DFT results

## Sn2GeMgO4, two-dimensional crystal, +0.8% uniaxial strain along a shortest lattice vector
r2SCAN+rVV10 results
CBM effective mass: 1.49 m0

## rhombohedral BiFeO3 (space group R3c), +2.25% biaxial strain in the (0001) plane
TPSS results
remark: doubtful
CBM effective mass: 5.02 m0

## Rh2CdO4 spinel, on the lattice of ZnRh2O4
PBEsol results
CBM effective mass: 0.49 m0

## Li2ZrF6 (space group P-31m), +0.5% biaxial strain in the (0001) plane
SCAN results
remark: doubtful
CBM effective mass: 4.48 m0

## defect chalcopyrite HgGa2Se4 (space group I-4), -2% biaxial strain in the (001) plane
PBEsol results
CBM effective mass: 0.10 m0

## half-Heusler FeTaSb (space group F-43m)
PBEsol results
CBM effective mass: 0.34 m0

## Sr2HfSnO6 (space group P4/mmm)
PBEsol results
CBM effective mass: 0.34 m0

## Si3GeN4SeO (space group P1), +0.75% biaxial strain in the (100) plane
r²SCAN results
remark: doubtful: the k-points may have missed a band edge, or a crossing of bands
CBM effective mass: 0.46 m0

## Cu2InGaS4 (space group I-4), -1.5% biaxial strain in the (001) plane, other dimensions held
PBE results
CBM effective mass: 0.09 m0

## YAlTaNbO8 (space group P2), -1% uniaxial strain along [010]
PBE results
CBM effective mass: 3.15 m0

## BaSrTi2O6 (space group Pm), -1.5% uniaxial strain along [100]
PBE results
CBM effective mass: 0.71 m0

## SnSi5 (space group P21/m), +2% biaxial strain in the (001) plane
r2SCAN+rVV10 results
CBM effective mass: 0.32 m0